Q: What does GGA-PBEsol give for Li2UO4 (lithium uranate) [Cmmm] (remark: without LO-TO splitting)?
A: The highest phonon wavenumber at q = 0 (without LO–TO splitting) is 715 cm^-1.

Q: What does GGA-PBEsol give for WSe3O12 [C2] ([001] axis strained uniaxially by +2%)?
A: The E_strain is 2.315 meV/atom and the longitudinal stress in uniaxial tension (+) or compression (−) is 4.109 GPa.

Task: estimate the r²SCAN+rVV10 result for Fe3SnSe2 [P6_3/mmc].
Answer: volume per atom 19.1 Å^3/atom

Q: What does PBEsol0 give for Pb3Si3N8 [P-6] (biaxial ε∥ = -0.8%, (0001) plane)?
A: The calculated Eg is 2.03 eV.

Task: estimate the r²SCAN+rVV10 result for RuF2I2 [Cmmm] (remark: not the ground state; doubtful: it relaxed to a cell whose proportions differ from the given one's by over 8%).
Answer: volume per atom 23.4 Å^3/atom

Task: estimate the GGA-PBEsol result for MnB4 (manganese tetraboride) [Pnnm] (uniaxial [100] strain of +2.25%, laterally clamped).
Answer: net spin moment 0.10 μB/atom

Q: What does HSE06+D3(BJ) give for C17H10FN3O2 [P-1] (1.5 GPa) (remark: without LO-TO splitting)?
A: The highest phonon wavenumber at q = 0 (without LO–TO splitting) is 3324 cm^-1.

Q: What does SCAN give for InAlSb2 [P3m1]?
A: The calculated Eg is 0.56 eV.